Computed values

At the r2SCAN level, a neutral aluminum vacancy in tetragonal Ti-Ni-Al compound Ti₂NiAl (space group I4/mmm) (32-atom supercell) shows an electronic DOS in a window of about ±0.4 eV centered on the Fermi energy of 1.014 states/eV per atom.

According to HSE12s, the (001) face of tetragonal potassium thallium chloride (KTlCl₄) (space group I4₁/a) (7.5-Å-thick slab) has a calculated direct band gap of 4.333 eV.

According to PBEsol, FeCo4PdPt5Cu (space group Pm) has a net magnetization of 1.0 Bohr magnetons per atom.

According to SevenNet-l3i5 (machine-learned potential), hexagonal Ti-Co-Al compound TiCoAl(10-10) surface (space group P6₃/mmc) (7.2-Å-thick slab) has a surface formation energy of 2.3 J/m².

According to r2SCAN, Ni substituting for Mn in Hf3Mn2Ir (space group P4/mmm) (1 in 8) has a unit-cell parameter a of 3.177 angstrom, a c of 9.579 angstrom, an average nearest-neighbor distance at the 8-coordinate dopant site of 2.752 angstrom and a relative change in volume per atom of -0.321 %.

According to r2SCAN, the (001) face of orthorhombic barium chromate (BaCrO₄) (space group Cmcm) (11.9-Å-thick slab) has an IP of 7.1 eV.

At the r²SCAN+D3(BJ) level, nitrogen substituting for oxygen (site 1 of 3) in rhombohedral cadmium oxide (CdO) (space group R3m) (1-in-12 replacement) shows an energy of substitution of 4.7 eV.

According to PBEsol, a neutral yttrium vacancy in monoclinic potassium yttrium bismuth sulfide (K₂YBiS₄) (space group P2/m) (32-atom supercell) has a calculated maximum bandgap in the neighbourhood of the Fermi energy of 2.144 eV and a calculated electronic gap between occupied and empty levels of 0.000 eV.

At the r²SCAN+SOC level, gallium substituting for tin in hexagonal Sc-Pt-Sn compound ScPt₂Sn (space group P6₃/mmc) (1-in-8 replacement) shows an electronic DOS in a window of about ±0.4 eV centered on the Fermi energy of 0.418 states/eV per atom.

According to r²SCAN+D3(BJ)-ATM, a neutral niobium vacancy (site 4 of 5) in trigonal WNb₅C₂N₄ (space group P3m1) (48-atom host supercell, chemical potentials taken from the elemental phases) has a ΔE_f of 4.2 eV.

At the r2SCAN level, aluminum substituting for germanium (next to 1 S) in monoclinic SnGe₃S₂Te₂ (space group Pm) (1-in-12 replacement) (remark: doubtful: it includes the strain energy of another functional's geometry) shows an energy of substitution of -0.2 eV.

According to LDA, YSc2InN (space group P4/mmm) (remark: doubtful: it includes the strain energy of another functional's geometry) has an E_mix (ref. Sc₃InN and Y₃InN, both Pm-3m) of 28.76 meV/atom.

At the LDA level, orthorhombic ZnCd₃Se₂Te₂ (space group Pmm2) shows a calculated maximum bandgap in the neighbourhood of the Fermi energy of 0.233 eV and a calculated electronic gap between occupied and empty levels of 0.233 eV.

At the r2SCAN level, a neutral P vacancy in In3AlN2P2 (space group Amm2) (32-atom cell) shows a total spin magnetic moment of the cell of 0.988 Bohr magnetons and a maximum spin magnetic moment on a single atom of 0.076 Bohr magnetons.

At the HSE06 level, LaAg4Sn (space group F-43m) shows an electronic DOS in a window of about ±0.4 eV centered on the Fermi energy of 0.418 states/eV per atom.

At the HSE06 level, selenium substituting for silicon (6-fold site) in benitoite-type BaSi₄O₉ (1-in-8 replacement) (remark: doubtful: it includes the strain energy of another functional's geometry) shows an energy of substitution of 8.6 eV.